formula; space group; system; method; remark; result
Si2GeSn; P3m1; -; revPBE; doubtful: it includes the strain energy of another functional's geometry; formation energy 0.14 eV/atom
Si2GeO6; C222, no. 21; -2.4% (001) biaxial strain; rigid-ion Morse (force field); -; "energy relative to the unstrained cell 7.171 meV/atom; mean in-plane stress, positive in tension -3.241 GPa"